{"compound": "monoclinic ordered PbCdS0.5Se1.5", "space_group": "Cm", "system": "pressurized to 1.5 GPa", "method": "hybrid DFT (HSE06)", "lattice parameter along the a axis [Å]": 13.65, "unit-cell edge length b [Å]": 4.123, "length of lattice vector c [Å]": 7.149, "ρ [g/cm^3]": 7.615, "nearest-neighbor distance averaged over all atoms [Å]": 2.843, "distance from sulfur to the closest atom in its first coordination shell [Å]": 2.766}
{"compound": "Ge2S3H2", "space_group": "R-3", "system": "at 4.5 GPa", "method": "HSE06+D3", "calculated minimum vertical band gap [eV]": 3.329}
{"compound": "rhombohedral ordered Na0.5Li0.5PbCl3", "space_group": "R3", "system": "same cell size and shape as NaLiSn2Cl6", "method": "DFT (r2SCAN)", "elastic constant C33 [GPa]": 23.37, "elastic constant C44 [GPa]": 10.03, "ν (Hill average)": 0.310, "polycrystalline P-wave velocity [km s⁻¹]": 2.699, "aggregate shear-wave velocity V_S [km s⁻¹]": 1.415, "elastic Debye temperature θ_D [K]": 155.8}
{"compound": "Pt5ZnAl2", "space_group": "Cmmm", "method": "TASK", "mean density of states in a window of roughly ±0.2 eV centred on E_F [states/eV per atom]": 0.153}
{"compound": "Mg6Pd8BiAs", "space_group": "P2/m", "method": "DFT (PBEsol)", "E_f [eV per atom]": -0.60}
{"compound": "orthorhombic Ru3NiAl4", "space_group": "Cmmm", "method": "PET-OMat-S (machine-learned potential)", "E_f [eV per atom]": -0.68}
{"compound": "hexagonal PuRhIn", "space_group": "P-62m", "method": "mBEEF", "remark": "not the ground state; doubtful: it includes the strain energy of another functional's geometry", "E_f [eV per atom]": -0.63}
{"compound": "triclinic Cu4Ag2Al9", "space_group": "P-1", "method": "DFT (r2SCAN)", "ρ [g/cm^3]": 5.383, "nearest-neighbor distance averaged over all atoms [Å]": 2.599, "lattice parameter along the a axis [Å]": 4.722, "unit-cell edge length b [Å]": 6.998, "length of lattice vector c [Å]": 7.057}
{"compound": "monoclinic ordered IrSnSe0.5S0.5", "space_group": "Pc", "system": "-2.4% isotropic strain within the (010) plane", "method": "hybrid DFT (HSE06)", "lattice parameter along the a axis [Å]": 6.158, "unit-cell edge length b [Å]": 6.355, "length of lattice vector c [Å]": 6.184, "ρ [g/cm^3]": 10.87, "nearest-neighbor distance averaged over all atoms [Å]": 2.438, "distance from sulfur to the closest atom in its first coordination shell [Å]": 2.327}
{"compound": "monoclinic AgGaSe2O8", "space_group": "C2/m", "system": "+2.4% [001] uniaxial strain", "method": "MACE-MPA-0 (machine-learned potential)", "V/N [Å^3/atom]": 15.4}
{"compound": "rhombohedral ordered In0.25Sc0.75N", "space_group": "R3m", "method": "SCAN+rVV10", "V/N [Å^3/atom]": 14.7}
{"compound": "W3Ir", "space_group": "Pm-3n", "method": "DFT-LDA", "remark": "doubtful: it includes the strain energy of another functional's geometry", "E_f [eV per atom]": -0.01}
{"compound": "trigonal ordered In0.75Ga0.25Se", "space_group": "P3m1", "system": "-0.8% [11-20] uniaxial strain", "method": "r²SCAN+D3(BJ)", "lattice parameter along the a axis [Å]": 3.950, "length of lattice vector c [Å]": 16.75, "ρ [g/cm^3]": 5.382, "nearest-neighbor distance averaged over all atoms [Å]": 2.596, "distance from selenium to the closest atom in its first coordination shell [Å]": 2.515, "longest Se bond length in the first coordination shell [Å]": 2.628}
{"compound": "orthorhombic Re5In", "space_group": "Cmmm", "method": "MS-B86bl", "mean density of states in a window of roughly ±0.2 eV centred on E_F [states/eV per atom]": 0.985}
{"compound": "CoCu5Al4", "space_group": "P3m1", "method": "DFT (PBEsol)", "net magnetization [μ_B/atom]": 0.18}
{"compound": "cubic CaCrF6", "space_group": "Fm-3m", "method": "r²SCAN+SOC", "net magnetization [μ_B/atom]": 0.25}
{"compound": "CdZn4S2Se3", "space_group": "Imm2", "system": "-3% biaxial strain in the (100) plane", "method": "Stillinger-Weber (force field)", "V/N [Å^3/atom]": 21.8}
{"compound": "Ga5P2As2Sb", "space_group": "R3m", "method": "PET-OMAD-S (machine-learned potential)", "V/N [Å^3/atom]": 22.7}
{"compound": "tetragonal ordered BaMg0.75Cd0.25", "space_group": "P4/mmm", "method": "hybrid DFT (HSE06)", "remark": "without LO-TO splitting", "ω_max(Γ) [cm^-1]": 151}
{"compound": "tetragonal TiSiP", "space_group": "P4/nmm", "method": "DFT (r2SCAN)", "mean density of states in a window of roughly ±0.2 eV centred on E_F [states/eV per atom]": 0.329, "Hill shear modulus [GPa]": 90.66, "E_VRH [GPa]": 224.8, "elastic constant C11 [GPa]": 296.4, "elastic constant C12 [GPa]": 79.45, "elastic constant C13 [GPa]": 62.11}
{"compound": "Pt2CuAl4", "space_group": "R-3m", "method": "SevenNet-0 (machine-learned potential)", "remark": "without LO-TO splitting", "ω_max(Γ) [cm^-1]": 277}
{"compound": "tetragonal Rb2MoOCl5", "space_group": "I4mm", "method": "hybrid DFT (HSE06)", "calculated energy gap [eV]": 2.67}
{"compound": "monoclinic TaNb2MoC4", "space_group": "Cm", "system": "shear strain of +5.4% between the [100] and [010] directions", "method": "PBEsol+DMFT", "largest paramagnetic-state d-shell local moment at long times [μB]": 0.079, "largest instantaneous d-electron local moment [μB]": 1.731, "m*/m_band": 1.061}
{"compound": "tetragonal La2SbO2", "space_group": "I4/mmm", "method": "BEEF-vdW", "E_f [eV per atom]": -2.77}